We ran DFT-PBE on intermetallic ScNb3 (P2/m) (-3% uniaxial strain along [100]) and found that its DOS within ~0.2 eV of EF is 1.351 states/eV per atom and its σ_uniaxial (tensile > 0) is -2.467 GPa.
When intermetallic MnPtPdNi (Pmmm) is calculated with LAK, the DOS within ~0.2 eV of EF is 0.441 states/eV per atom, the average Fermi velocity is 5.275 10⁵ m/s, the spin polarization near EF is -25.71 % and the maximum atom-resolved spin moment is 3.926 Bohr magnetons.
We ran revTPSS on NiAg2Cu4 (I4mm) and found that its DOS within ~0.2 eV of EF is 0.355 states/eV per atom.
We ran PBE+D3(BJ) on SnGe (F-43m) (remark: doubtful) and found that its DOS within ~0.2 eV of EF is 0.046 states/eV per atom.